Q: What does r²SCAN+rVV10 give for a short-circuited Cu(111)/HfO2(001)/Cu(111) capacitor with a polar Pca2_1 film (monodomain ferroelectric 8 cation layers thick, fcc Cu strained to be commensurate with it, sharp interfaces, zero of polarization at cubic fluorite) (remark: not checked against measurements; the electrode is strained by up to 5.3%)?
A: The out-of-plane electric field in the film (negative if it opposes the polarization) is 3.4 MV/cm.